Simulation summary

diffusion of the Si self-interstitial along the coincidence interface of tetragonal MoSi2(110) with β-Si3N4(0001), 3:1 heterointerface supercell, azimuthal angle 29.9°, misfit strain of 3.1% and 2.8% accommodated in Si$_{3}$N$_{4}$; r²SCAN (remark: this method missed its lab check; an idealized interface); E$_{segr}$ vs the same defect in bulk MoSi$_{2}$ (<0 = bound) -5.55 eV
diffusion of the pair of substitutional As and a vacancy on Si sites along the (103)[010] symmetric tilt grain boundary in C11b MoSi2; RPBE (remark: not checked against measurements); E$_{segr}$ vs the same defect in bulk MoSi$_{2}$ (<0 = bound) -1.28 eV